crystal & case & functional & remark & log10 of the first-order rate constant for reaction of the adsorbed species, in s⁻¹, at 250 °C \\
\hline
amorphous Al$_{2}$O$_{3}$ with 7.2 OH/nm² & reaction Mo(C6H6)2 → Mo(C6H6)* + C6H6 at a full inhibitor layer of acetylacetone (enol) (bound by Hacac + OH* → C5H7O2* + H2O; 3.6 per nm²), lateral cell area 1.11 nm², under 10 Pa of gas & transition-state theory on optB88-vdW//r2SCAN+rVV10 & not checked against measurements; a higher saddle may lie on the way; from a constrained structure, not a true saddle; one patch of a glass that a learned potential made; the slab has a lower form; with estimated vibrations & -29.2 \\
methylated amorphous SiO2 (a model of SiOCH), with 2.8 Si-CH3 and 1.4 OH per nm², carrying the product of O-H* + Mo(NtBu)2(NMe2)2 → O-Mo(NtBu)2(NMe2)* + HNMe2 & reaction Mo(NtBu)2(NMe2)* + H2 → MoH(NtBu)(NHtBu)(NMe2)*, lateral cell area 1.45 nm², under 10 Pa of gas & transition-state theory on ωB97M-V//r2SCAN+rVV10 & not checked against measurements; one patch of a glass that a learned potential made; the reference surface relaxed to a lower form; the slab may have a lower form; with estimated vibrations & -5.5 \\
amorphous Si$_{3}$N$_{4}$ surface with 4.3 NH$_{2}$ nm⁻² and 4.3 NH nm⁻² & reaction N-H* + HfCp(NMe2)3 → N-Hf(C5H5)(NMe2)2* + HNMe2 (HfCp(NMe2)3 = (cyclopentadienyl)tris(dimethylamido)hafnium) at a full inhibitor layer of butyltrihydroxysilane (bound by Si(nBu)(OH)3 + NH2* → SiC4H11O3* + NH3; 3.4 per nm²), less one molecule per cell,, lateral cell area 1.16 nm², under 10 Pa of gas & transition-state theory on HSE06-D3(BJ)//r2SCAN+rVV10 & not checked against measurements; an unconfirmed saddle; its edge-sharing tetrahedra may be unusually reactive; one patch of a glass that a learned potential made; the reference layer relaxed to a lower form; the slab has a lower form; with estimated vibrations & -10.3 \\
TiN(100) (clean surface) & reaction Mo(PhEt)2 → Mo(PhEt)* + PhEt* (Mo(PhEt)2 = bis(ethylbenzene)molybdenum) at a full inhibitor layer of butanal (bound by butanal → C4H7O* + ½ H2; 5.6 per nm²), less one molecule per cell,, lateral cell area 1.78 nm², under 10 Pa of gas & transition-state theory on rev-vdW-DF2//r2SCAN+rVV10 & not checked against measurements; from a constrained structure, not a true saddle; with estimated vibrations & -68.3 \\
amorphous TiO2 with 4.1 OH per nm² & reaction Hf(OtBu)4 → Hf(OtBu)3* + OtBu* (Hf(OtBu)4 = tetrakis(tert-butoxo)hafnium), 1.46 nm² cell, gas at 10 Pa & transition-state theory on optB88-vdW//r2SCAN+rVV10 & r2SCAN+rVV10 missed its lab check on sticking probabilities; crowded by its periodic images; one patch of a glass that a learned potential made & 10.1 \\
clean Mo(110) surface & reaction Mo(MeCp)(CO)2(NO) → Mo(MeCp)(CO)2(NO)* (between the inhibitors; Mo(MeCp)(CO)2(NO) = dicarbonyl(methylcyclopentadienyl)(nitrosyl)molybdenum) at a full inhibitor layer of butanethiol (bound by BuSH → C4H9S* + ½ H2; 5.9 per nm²), less one molecule per cell,, lateral cell area 1.54 nm², under 10 Pa of gas & transition-state theory on optB88-vdW//r2SCAN+rVV10 & not checked against measurements; from a constrained structure, not a true saddle; the inhibitors move aside, over an unknown barrier; the top may be a constrained point on the way into the layer; with estimated vibrations & 0.8 \\
clean Ru(0001) surface & reaction [C6H17N2Si]* + Hf(OtBu)4 → OtBu* + [C6H17N2Si]Hf(OtBu)3* (Hf(OtBu)4 = tetrakis(tert-butoxo)hafnium) at a full inhibitor layer of bis(dimethylamino)dimethylsilane (bound by SiMe2(NMe2)2 → SiC6H17N2* + ½ H2; 1.9 per nm²), lateral cell area 1.57 nm², under 10 Pa of gas & transition-state theory on optB88-vdW//r2SCAN+rVV10 & not checked against measurements; a structure isn't fully relaxed; from a constrained structure, not a true saddle; with estimated vibrations & -29.2 \\
clean Co(0001) surface & reaction SiMe2(NMe2)2 → SiMe2(NMe2)* + NMe2* (SiMe2(NMe2)2 = bis(dimethylamino)dimethylsilane), lateral cell area 0.84 nm², under 10 Pa of gas & transition-state theory on rev-vdW-DF2//r2SCAN+rVV10 & this method missed its lab check on sticking probabilities; crowded by its periodic images; with estimated vibrations & 4.0 \\
amorphous HfO2 with 6.7 OH per nm² & reaction MoO2Br2 → MoO2Br* + Br*, 1.19 nm² cell, gas at 10 Pa & transition-state theory on ωB97M-V//r2SCAN+rVV10 & r2SCAN+rVV10 missed its lab check on sticking probabilities; a lower path may exist; one patch of a glass that a learned potential made; other bonds change too; the saddle may be that of another motion; with estimated vibrations & 6.6 \\
Si(100)-(2×1), with one H on each dimer atom & reaction Si-H* + Mo(NMe2)4 → Si-NMe2* + MoH(NMe2)3 (Mo(NMe2)4 = tetrakis(dimethylamido)molybdenum), 1.18 nm² cell, gas at 10 Pa & transition-state theory on optB88-vdW//r2SCAN+rVV10 & r2SCAN+rVV10 missed its lab check on sticking probabilities; an electron probably moves on adsorption; from a constrained structure, not a true saddle; with estimated vibrations & 4.0 \\
bare Cu(111) & reaction [C4H9S]* + AlMe2(OiPr) → Me* + [C4H9S]AlMe(OiPr) (AlMe2(OiPr) = isopropoxodimethylaluminium) at a full inhibitor layer of butanethiol (bound by BuSH → C4H9S* + ½ H2; 6.1 per nm²), 1.48 nm² cell, gas at 10 Pa & transition-state theory on rev-vdW-DF2//r2SCAN+rVV10 & not checked against measurements; from a constrained structure, not a true saddle; with estimated vibrations & -24.4 \\
amorphous Ta$_{2}$O$_{5}$ with 4.7 OH/nm² & reaction O-H* + Ru(EtCp)2 → O-Ru(EtCp)* + EtCpH (Ru(EtCp)2 = bis(ethylcyclopentadienyl)ruthenium) at a full inhibitor layer of bis(dimethylamino)dimethylsilane (bound by SiMe2(NMe2)2 + H* → SiC4H12N* + C2H7N; 3.1 per nm²), lateral cell area 1.27 nm², under 10 Pa of gas & transition-state theory on ωB97M-V//r2SCAN+rVV10 & not checked against measurements; from a constrained structure, not a true saddle; one patch of a glass that a learned potential made; the slab has a lower form; with estimated vibrations & -49.8 \\